DFT results

bare Ru(0001), reaction TiCl4 → TiCl3* + Cl* at a full inhibitor layer of acetylacetone (enol) (bound by Hacac → C5H7O2* + ½ H2; 2.5 per nm²), 1.57 nm² cell, gas at 10 Pa | transition-state theory on rev-vdW-DF2//r2SCAN+rVV10 (remark: not checked against measurements; from a constrained structure, not a true saddle; other bonds change too; the inhibitors move aside, over an unknown barrier; the top may be a constrained point on the way into the layer; with estimated vibrations) | log10(k/s⁻¹) from the adsorbed state at 250 °C 8.8